DFT results

Co2Ag (space group #139) was studied in WC, where its net magnetization equals 1.07 μB/atom.

Within MS-B86bl, Fe3Ir4Cu (space group #123) (remark: not the ground state) is found to have a net magnetization of 0.81 μB/atom.

Within AM05, L21 TiFe2Al is found to have a net magnetization of 0.23 μB/atom. In experiments on TiFe2Al (phase not stated), the saturation moment per atom is 0.0275 μB (4.2 K).

CuAgAlFeS4 (space group #3) (m/n superlattice, m = 2, n = 2) was studied in r²SCAN+SOC (remark: not the ground state), where its net magnetization equals 0.62 μB/atom.